Calculated properties

[r²SCAN+U] MoSr₄O₆ (C2/c, no. 15): splitting between the top valence band and the next same-spin band = 0.00 eV
[r²SCAN+U+rVV10] RbTlMnCl4 (P21/m): splitting between the top valence band and the next same-spin band = 0.00 eV